PET-MAD-S 1.6 (machine-learned potential) run on ordered HgS0.6Se0.4 (#160) finished: shear modulus (Hill average) = 13.20 GPa, Young's modulus (Hill average) = 36.40 GPa, elastic constant C11 = 68.93 GPa, elastic constant C12 = 44.23 GPa, elastic constant C13 = 36.21 GPa, elastic constant C33 = 81.55 GPa
DFT (PBEsol) run on KInO2 (#164) finished: shear modulus (Hill average) = 44.25 GPa, Young's modulus (Hill average) = 114.4 GPa, elastic constant C11 = 187.6 GPa, elastic constant C12 = 68.50 GPa, elastic constant C13 = 27.90 GPa
PET-OMAD-S (machine-learned potential) run on LaAl2Si2 (#164) finished: shear modulus (Hill average) = 22.79 GPa, Young's modulus (Hill average) = 62.06 GPa, elastic constant C11 = 107.7 GPa, elastic constant C12 = 62.91 GPa, elastic constant C13 = 58.95 GPa, elastic constant C33 = 97.29 GPa
rev-vdW-DF2 run on P2Se (#11) finished: shear modulus (Hill average) = 26.46 GPa, Young's modulus (Hill average) = 61.58 GPa, Poisson's ratio (Hill average) = 0.164
PET-OMat-S (machine-learned potential) run on Ti4GeSi (I422) finished: shear modulus (Hill average) = 91.61 GPa, Young's modulus (Hill average) = 223.7 GPa, elastic constant C11 = 229.0 GPa, elastic constant C12 = 95.28 GPa, elastic constant C13 = 73.26 GPa, elastic constant C33 = 261.4 GPa
MACE-MPA-0 (machine-learned potential) run on MgZn4SeTe4 (#44) finished: shear modulus (Hill average) = 18.60 GPa, Young's modulus (Hill average) = 49.02 GPa, Poisson's ratio (Hill average) = 0.318, longitudinal speed of sound in a polycrystal = 3.757 km/s, transverse speed of sound in a polycrystal = 1.943 km/s, elastic Debye temperature = 209.6 K
MACE-MPA-0 (machine-learned potential) run on RbBaSb (#194) finished: shear modulus (Hill average) = 15.57 GPa, Young's modulus (Hill average) = 38.68 GPa, elastic constant C11 = 48.75 GPa, elastic constant C12 = 22.69 GPa, elastic constant C13 = 11.28 GPa, elastic constant C33 = 40.56 GPa
DFT (PBEsol) run on CsLiSnBr5Cl (#1) finished: shear modulus (Hill average) = 4.79 GPa, Young's modulus (Hill average) = 12.65 GPa, highest zone-centre vibration of the computed cell = 281.6 cm⁻¹, energy of mixing from CsLiSnCl6 and CsLiSnBr6 in the P312 structure = -0.403 meV/atom, Poisson's ratio (Hill average) = 0.321, longitudinal speed of sound in a polycrystal = 2.256 km/s
PET-OMat-S (machine-learned potential) run on YTiPt4Al2 (#187) finished: shear modulus (Hill average) = 43.28 GPa, Young's modulus (Hill average) = 118.0 GPa, elastic constant C11 = 230.5 GPa, elastic constant C12 = 123.5 GPa, elastic constant C13 = 92.34 GPa, elastic constant C33 = 221.2 GPa
PET-OMAD-S (machine-learned potential) run on TiNbC (#160) finished: shear modulus (Hill average) = 51.75 GPa, Young's modulus (Hill average) = 140.6 GPa, elastic constant C11 = 310.0 GPa, elastic constant C12 = 102.9 GPa, elastic constant C13 = 113.0 GPa, elastic constant C33 = 222.7 GPa
DFT (PBEsol) run on BaSrSn2S4 (#10) finished: shear modulus (Hill average) = 28.02 GPa, Young's modulus (Hill average) = 71.83 GPa, Poisson's ratio (Hill average) = 0.281, longitudinal speed of sound in a polycrystal = 4.486 km/s, transverse speed of sound in a polycrystal = 2.474 km/s
DFT (r2SCAN) run on CuPt-ordered In2AsSb (R3m) finished: shear modulus (Hill average) = 24.66 GPa, Young's modulus (Hill average) = 63.27 GPa, elastic constant C11 = 85.11 GPa, elastic constant C12 = 31.41 GPa, elastic constant C13 = 27.34 GPa, elastic constant C33 = 95.06 GPa
DFT (r2SCAN) run on RuPSe (P21/c) finished: shear modulus (Hill average) = 113.3 GPa, Young's modulus (Hill average) = 276.5 GPa, Poisson's ratio (Hill average) = 0.220, longitudinal speed of sound in a polycrystal = 6.660 km/s, transverse speed of sound in a polycrystal = 3.990 km/s
PET-OMat-S (machine-learned potential) run on MgYNi2Ga2 (#164) finished: shear modulus (Hill average) = 39.05 GPa, Young's modulus (Hill average) = 102.5 GPa, elastic constant C11 = 176.1 GPa, elastic constant C12 = 76.62 GPa, elastic constant C13 = 57.92 GPa, elastic constant C33 = 110.8 GPa
SevenNet-l3i5 (machine-learned potential) run on RuZn2Ge (#194) (remark: doubtful: it relaxed to a cell whose proportions differ from the given one's by over 8%) finished: shear modulus (Hill average) = 34.78 GPa, Young's modulus (Hill average) = 96.16 GPa, elastic constant C11 = 193.2 GPa, elastic constant C12 = 133.3 GPa, elastic constant C13 = 95.14 GPa, elastic constant C33 = 197.9 GPa
PET-MAD-S 1.6 (machine-learned potential) run on SrInF5 (#2) finished: shear modulus (Hill average) = 27.53 GPa, Young's modulus (Hill average) = 69.99 GPa, Poisson's ratio (Hill average) = 0.271, longitudinal speed of sound in a polycrystal = 4.415 km/s, transverse speed of sound in a polycrystal = 2.474 km/s, elastic Debye temperature = 327.5 K
PET-MAD-S 1.6 (machine-learned potential) run on Be2CdZnSe4 (#38) finished: shear modulus (Hill average) = 32.83 GPa, Young's modulus (Hill average) = 84.00 GPa, Poisson's ratio (Hill average) = 0.280, longitudinal speed of sound in a polycrystal = 4.627 km/s, transverse speed of sound in a polycrystal = 2.559 km/s, elastic Debye temperature = 306.8 K
PET-OMat-S (machine-learned potential) run on MoTiSi3C5 (#156) finished: shear modulus (Hill average) = 82.11 GPa, Young's modulus (Hill average) = 214.8 GPa, elastic constant C11 = 320.7 GPa, elastic constant C12 = 99.08 GPa, elastic constant C13 = 116.7 GPa, elastic constant C33 = 376.6 GPa
PET-MAD-S 1.6 (machine-learned potential) run on YZn3Al4 (#123) finished: shear modulus (Hill average) = 50.08 GPa, Young's modulus (Hill average) = 126.2 GPa, elastic constant C11 = 150.9 GPa, elastic constant C12 = 44.62 GPa, elastic constant C13 = 57.62 GPa, elastic constant C33 = 169.3 GPa
DFT (r2SCAN) run on otavite (CdCO3) finished: shear modulus (Hill average) = 36.35 GPa, Young's modulus (Hill average) = 97.95 GPa, elastic constant C11 = 195.4 GPa, elastic constant C12 = 101.1 GPa, elastic constant C13 = 82.31 GPa
DFT (PBEsol) run on Al2In2P3Sb (#25) finished: shear modulus (Hill average) = 33.62 GPa, Young's modulus (Hill average) = 86.46 GPa, highest zone-centre vibration of the computed cell = 390.6 cm⁻¹, energy of mixing from In4P3Sb and Al4P3Sb in the Pmm2 structure = 13.64 meV/atom, Poisson's ratio (Hill average) = 0.286, Vickers hardness (empirical estimate) = 5.077 GPa
SevenNet-0 (machine-learned potential) run on LiTeF6 (Fm-3m) finished: shear modulus (Hill average) = 17.35 GPa, Young's modulus (Hill average) = 44.49 GPa, elastic constant C11 = 58.80 GPa, elastic constant C12 = 21.57 GPa, elastic constant C44 = 16.56 GPa, Poisson's ratio (Hill average) = 0.282
DFT (PBEsol) run on Ga3AlSbAs3 (#25) finished: shear modulus (Hill average) = 38.29 GPa, Young's modulus (Hill average) = 95.75 GPa, Poisson's ratio (Hill average) = 0.250, Vickers hardness (empirical estimate) = 5.782 GPa, longitudinal speed of sound in a polycrystal = 4.791 km/s
DFT (PBEsol) run on InAlPAs (#17) finished: shear modulus (Hill average) = 35.05 GPa, Young's modulus (Hill average) = 90.09 GPa, Poisson's ratio (Hill average) = 0.285, Vickers hardness (empirical estimate) = 5.292 GPa, longitudinal speed of sound in a polycrystal = 5.221 km/s
PET-OMat-S (machine-learned potential) run on CdHgZnSe3 (#8) finished: shear modulus (Hill average) = 18.25 GPa, Young's modulus (Hill average) = 48.38 GPa, Poisson's ratio (Hill average) = 0.326, longitudinal speed of sound in a polycrystal = 3.404 km/s, transverse speed of sound in a polycrystal = 1.730 km/s, elastic Debye temperature = 190.2 K
PET-OMat-S (machine-learned potential) run on Mg3HfTi2N6 (#12) finished: shear modulus (Hill average) = 135.3 GPa, Young's modulus (Hill average) = 329.6 GPa, Poisson's ratio (Hill average) = 0.218, longitudinal speed of sound in a polycrystal = 8.108 km/s, transverse speed of sound in a polycrystal = 4.868 km/s, elastic Debye temperature = 733.3 K
MACE-MPA-0 (machine-learned potential) run on AgAlSiSe4 (#82) finished: shear modulus (Hill average) = 14.07 GPa, Young's modulus (Hill average) = 36.82 GPa, elastic constant C11 = 49.99 GPa, elastic constant C12 = 17.64 GPa, elastic constant C13 = 27.99 GPa, elastic constant C33 = 40.84 GPa
PET-OMat-S (machine-learned potential) run on MgZn2HgTe4 (#6) finished: shear modulus (Hill average) = 15.95 GPa, Young's modulus (Hill average) = 41.77 GPa, Poisson's ratio (Hill average) = 0.309, longitudinal speed of sound in a polycrystal = 3.234 km/s, transverse speed of sound in a polycrystal = 1.699 km/s, elastic Debye temperature = 177.2 K
PET-OMat-S (machine-learned potential) run on BaLaCu4 (P6/mmm) finished: shear modulus (Hill average) = 16.64 GPa, Young's modulus (Hill average) = 44.89 GPa, elastic constant C11 = 77.38 GPa, elastic constant C12 = 49.80 GPa, elastic constant C13 = 32.96 GPa, elastic constant C33 = 65.69 GPa
rVV10 run on N4I3BrCl4 (#2) finished: shear modulus (Hill average) = 4.48 GPa, Young's modulus (Hill average) = 11.43 GPa, highest zone-centre vibration of the computed cell = 2298 cm⁻¹, energy of mixing from NBrCl and NICl in the P-1 structure = 2.398 meV/atom, Poisson's ratio (Hill average) = 0.278
PET-MAD-S 1.6 (machine-learned potential) run on NbCu (P63/mmc) (remark: doubtful: it relaxed to a cell whose proportions differ from the given one's by over 8%) finished: shear modulus (Hill average) = 34.82 GPa, Young's modulus (Hill average) = 96.65 GPa, elastic constant C11 = 205.6 GPa, elastic constant C12 = 180.3 GPa, elastic constant C13 = 98.97 GPa, elastic constant C33 = 168.2 GPa
PET-MAD-S 1.6 (machine-learned potential) run on In3GaAs3Sb (#6) finished: shear modulus (Hill average) = 25.74 GPa, Young's modulus (Hill average) = 66.43 GPa, Poisson's ratio (Hill average) = 0.290, Vickers hardness (empirical estimate) = 3.887 GPa, longitudinal speed of sound in a polycrystal = 3.970 km/s, transverse speed of sound in a polycrystal = 2.158 km/s